Computed values

[r²SCAN with half a core hole] low-density a-InGaZnO4 (ρ = 4.75 g/cm³), O atom (neighbours Ga at 1.89 Å (which has 4 O), Ga at 1.91 Å (4 O), Zn at 1.95 Å (4 O); 2.12 Å from the defect) at an O vacancy (charge +2; the missing O was bonded to 2 In and 1 Ga; nearest metals Ga at 2.0 Å, In at 2.4 Å, Zn at 2.8 Å, Ga at 2.8 Å and In at 2.8 Å), broadening width 1 eV, energies corrected to reproduce the experimental peak in ZnO (remark: such values missed their lab check; a learned potential made the glass; includes a lasting rearrangement of the glass): O K-edge XANES onset energy at σ = 0.25 Mb = 532.20 eV, center of mass of the O K-edge XAS spectrum between 528 and 548 eV = 538.84 eV, photon energy of the 1st of 3 absorption maxima at the oxygen K edge = 534.9 eV, energy position of oxygen K-edge XANES peak 2 of 3 = 537.3 eV, energy of the 3rd of 3 absorption maxima at the oxygen K edge = 540.7 eV